Computed values

formula & space group & theory & result \\
\hline
Ca8P5 & Amm2, #38 & r2SCAN+rVV10 & P 3p orbital occupancy per atom 4.9; phosphorus 3p band centre (filled states only, Fermi level at zero) -2.59 eV \\
Ga2Ru3Mg3B & P-62m, #189 & r²SCAN & B 2p orbital occupancy per atom 2.6; boron 2p band centre (filled states only, Fermi level at zero) -3.59 eV \\
AgPt2PdBa6 & R3, #146 & r²SCAN & Ag 4d orbital occupancy per atom 9.9; silver 4d band centre (filled states only, Fermi level at zero) -4.98 eV \\
Fe4YLa3O12 & Pm, #6 & r2SCAN+U & Fe 3d orbital occupancy per atom 5.7; mean energy of the filled iron 3d states measured from the valence band edge -5.48 eV; O 2p orbital occupancy per atom 5.0; mean energy of the filled oxygen 2p states measured from the valence band edge -2.45 eV \\
Cu2PdSr2 & C2/c, #15 & r²SCAN & Pd 4d orbital occupancy per atom 9.6; palladium 4d band centre (filled states only, Fermi level at zero) -2.86 eV; Cu 3d orbital occupancy per atom 9.8; copper 3d band centre (filled states only, Fermi level at zero) -2.90 eV \\
Cu13Au2 & P-1 & r²SCAN & Cu 3d orbital occupancy per atom 9.8; copper 3d band centre (filled states only, Fermi level at zero) -2.87 eV; Au 5d orbital occupancy per atom 9.7; gold 5d band centre (filled states only, Fermi level at zero) -5.25 eV \\
CoAu2InO6 & C2/c & r2SCAN+U & In 5p orbital occupancy per atom 0.7; mean energy of the filled indium 5p states measured from the valence band edge -3.97 eV; O 2p orbital occupancy per atom 4.9; mean energy of the filled oxygen 2p states measured from the valence band edge -3.52 eV \\
Mo4ZrSc & F-43m, #216 & r²SCAN & Sc 3d orbital occupancy per atom 1.7; scandium 3d band centre (filled states only, Fermi level at zero) -1.29 eV; Zr 4d orbital occupancy per atom 2.9; zirconium 4d band centre (filled states only, Fermi level at zero) -1.41 eV; Mo 4d orbital occupancy per atom 5.3; molybdenum 4d band centre (filled states only, Fermi level at zero) -2.07 eV \\
Y2O2Se & P-3m1, #164 & r²SCAN & Y 4d orbital occupancy per atom 1.4; mean energy of the filled yttrium 4d states measured from the valence band edge -3.43 eV; O 2p orbital occupancy per atom 4.9; mean energy of the filled oxygen 2p states measured from the valence band edge -3.36 eV; Se 4p orbital occupancy per atom 4.8; mean energy of the filled selenium 4p states measured from the valence band edge -1.84 eV \\
C18H18OSi & P21, #4 & r2SCAN+rVV10 & H 1s orbital occupancy per atom 0.7; mean energy of the filled hydrogen 1s states measured from the valence band edge -5.16 eV; Si 3p orbital occupancy per atom 1.9; mean energy of the filled silicon 3p states measured from the valence band edge -3.01 eV; C 2p orbital occupancy per atom 2.9; mean energy of the filled carbon 2p states measured from the valence band edge -4.48 eV \\
GaCuMg & P-62m, #189 & r²SCAN & Cu 3d orbital occupancy per atom 9.8; copper 3d band centre (filled states only, Fermi level at zero) -3.51 eV; Ga 4s orbital occupancy per atom 1.5; gallium 4s band centre (filled states only, Fermi level at zero) -6.41 eV; Ga 4p orbital occupancy per atom 3.0; gallium 4p band centre (filled states only, Fermi level at zero) -3.26 eV \\
La2Cu2O2TeSe & P4mm & r²SCAN & O 2p orbital occupancy per atom 4.7; mean energy of the filled oxygen 2p states measured from the valence band edge -3.92 eV; Te 5s orbital occupancy per atom 1.7; mean energy of the filled tellurium 5s states measured from the valence band edge -11.70 eV; Te 5p orbital occupancy per atom 4.8; mean energy of the filled tellurium 5p states measured from the valence band edge -3.19 eV \\
PdScP & Pnma, #62 & r²SCAN & Sc 3d orbital occupancy per atom 1.9; scandium 3d band centre (filled states only, Fermi level at zero) -2.96 eV; Pd 4d orbital occupancy per atom 9.3; palladium 4d band centre (filled states only, Fermi level at zero) -4.02 eV; P 3p orbital occupancy per atom 4.0; phosphorus 3p band centre (filled states only, Fermi level at zero) -4.34 eV \\
ErNi2B2C & I4/mmm & r²SCAN & C 2p orbital occupancy per atom 3.4; carbon 2p band centre (filled states only, Fermi level at zero) -5.14 eV \\
VTa2B6 & P6/mmm, #191 & r²SCAN & Ta 5d orbital occupancy per atom 3.9; tantalum 5d band centre (filled states only, Fermi level at zero) -5.08 eV; V 3d orbital occupancy per atom 3.9; vanadium 3d band centre (filled states only, Fermi level at zero) -3.32 eV; B 2p orbital occupancy per atom 2.5; boron 2p band centre (filled states only, Fermi level at zero) -6.65 eV \\
Ga7NiLa2 & I41md, #109 & r²SCAN & Ga 4s orbital occupancy per atom 1.0; gallium 4s band centre (filled states only, Fermi level at zero) -6.66 eV; Ga 4p orbital occupancy per atom 2.1; gallium 4p band centre (filled states only, Fermi level at zero) -3.41 eV \\